Calculated properties

Calculations on tetragonal Ag3LiCl4 (I-42m) with hybrid DFT (HSE06) yield an optical absorption threshold at 10 per micron of 5.602 eV, an optical reflectivity at a wavelength of 589 nm of 7.239 %, a refractive index at a wavelength of 589 nm of 1.736, an optical extinction coefficient at a wavelength of 589 nm of 0.000, a refractive index at a wavelength of 193 nm of 1.929 and an optical extinction coefficient at a wavelength of 193 nm of 0.244. With DFT (r2SCAN), we obtain for the Mn_Pt defect (next to 3 Co, 7 Ni and 2 Pt) in monoclinic Ni4Pt3Co2 (C2/m) (1 in 12) an a-axis lattice constant of 11.02 Å, a length of lattice vector b of 3.590 Å, a c-axis lattice parameter of 5.891 Å, an average distance from the dopant site to its 12 nearest neighbors of 2.589 Å and a relative change in volume per atom of -0.372 %. With DFT-PBEsol, we obtain for tetragonal Ga5YLa4 (101) (P4/mmm) (10.8 Å film) a workfunction of 3.26 eV. With PET-MAD-S 1.6 (machine-learned potential), we obtain for the Te_Sb defect in rhombohedral In5NAs3Sb (R3m) (1 in 4) a substitutional energy of -0.65 eV. With DFT-PBEsol, we obtain for the As_N defect in rhombohedral Al2Ga4N3P3 (R3) (1 in 6) a substitutional energy of 0.17 eV. With HSEsol, we obtain for Hf2ZrRh (P4/mmm) a mean density of states in a window of roughly ±0.4 eV centred on E_F of 0.768 states/eV per atom. Calculations on the (001) surface of Fr2HgF2Cl2 (I4/mmm) (8.0 Å film) with optPBE-vdW (remark: doubtful: it includes the strain energy of another functional's geometry) yield a surface energy of 0.14 J m⁻². Calculations on tetragonal Mn5Nb4Ta (P4/mmm) with PET-OMat-S (machine-learned potential) yield a V/N of 14.5 A^3/atom.